[HSE] Zn₂Cu₂PdTi₂(101̄1) surface (R3̄m), 3.6 Å thick film (remark: doubtful): vacuum work function = 3.54 eV
[optB88-vdW] SnIrTe₄(010) surface (C2/m), 6.1 Å thick film: vacuum work function = 4.93 eV
[r²SCAN] NiIr₂O₆(100) surface (P4₂/mnm), 6.6 Å thick film: vacuum work function = 6.41 eV
[TM] Mg5Cu, (10-10) film, about 9 Å thick ({11-20} on the underlying hexagonal axes), with Zn for the outermost Mg: vacuum work function = 4.14 eV
[GGA-PBEsol] Pd₅Sc₄Ca, (110) film, slab thickness of about 9 Å, surface indexed in the ordered cell: vacuum work function = 3.47 eV
[optB88-vdW] GaY₆As₂(101̄0) surface (P6̄2m), 20.3 Å thick film: vacuum work function = 2.20 eV
[r²SCAN] GaScY(100) surface (P4/nmm), 10.6 Å thick film: vacuum work function = 2.97 eV
[GGA-PBEsol] Cu₂Si(101̄0) surface (P6̄2m), 9.9 Å thick film: vacuum work function = 4.80 eV
[r²SCAN] Ni2SnSb (Pbcm), (100) surface, 7.9 Å film: vacuum work function = 4.64 eV
[MS1] AlPt₆Y₂, (001) film, ~12 Å thick, indexed on the ordered crystal's axes, outermost Pt replaced by Au: vacuum work function = 4.62 eV
[HSE] Co₂HfSc(110) surface (P4/mmm), 6.6 Å thick film: vacuum work function = 4.28 eV
[LDA] RhMg₂(110) surface (Cmcm), 12.4 Å thick film: vacuum work function = 3.84 eV
[HSE12s] MgTi2Pt2 (P4/mbm), (100) surface, 11.3 Å film: vacuum work function = 4.13 eV
[LDA] Ta4NbW (P4/mmm), (101) surface, 9.3 Å film: vacuum work function = 4.10 eV
[HSE] SnAu(100) surface (Pnma), 8.7 Å thick film (remark: doubtful): vacuum work function = 4.32 eV
[HSE] AgPd₂Sc₄(0001) surface (R3̄m), 7.4 Å thick film: vacuum work function = 2.81 eV